First-principles data

* TlLu6Sc5O18 (thallium lutetium scandium oxide) (Cm): HSE06 computed band gap with SOC 4.17 eV, theoretical density 7.42 g/cm3, energy relative to competing phases 39 meV per atom
* Cu6TaNbS8 (P-4m2): HSE06 computed band gap with SOC 2.70 eV, theoretical density 4.38 g/cm3, energy relative to competing phases 0 meV per atom
* La5Lu3Hf8O28 (C2): r2SCANh computed band gap with SOC 5.30 eV, theoretical density 8.50 g/cm3, energy relative to competing phases 30 meV per atom
* Ba5Ta4S15 (barium tantalum sulfide) (C2/c): r²SCAN computed band gap with SOC 1.18 eV
* NaBiO2 (C2/c), gap: HSE06, wavelength: 589, thickness: 500: HSE06, changed by as much as spin-orbit coupling changes PBE's computed band gap with SOC 2.06 eV
* NaLuO2 (I41/amd), gap: HSE06, wavelength: 589, thickness: 500: HSE06, changed by as much as spin-orbit coupling changes PBE's computed band gap with SOC 5.68 eV
* Tl2Au4Se3 (thallium gold selenide) (Pmmn), gap: HSE06, wavelength: 589, thickness: 500: HSE06, changed by as much as spin-orbit coupling changes PBE's computed band gap with SOC 1.34 eV
* KRa2Nb3O10 (Cmcm): HSE06 computed band gap with SOC 2.78 eV, theoretical density 6.16 g/cm3, energy relative to competing phases 14 meV per atom
* Cs2NaIrF6 (cesium sodium iridium fluoride) (Fm-3m), gap: G0W0, wavelength: 589, thickness: 500: G0W0@r2SCAN (with PBE's spin-orbit coupling added) computed band gap with SOC 6.14 eV, computed band gap indirectness with SOC (E_dir − Eg) 0.00 eV
* Li7Lu8AuO16 (lithium lutetium gold oxide) (Pm): HSE06 computed band gap with SOC 4.71 eV, theoretical density 8.16 g/cm3, energy relative to competing phases 51 meV per atom
* HfSn2O6 (hafnium tin oxide) (Pnnm), gap: HSE06, wavelength: 589, thickness: 500: HSE06, changed by as much as spin-orbit coupling changes PBE's computed band gap with SOC 3.71 eV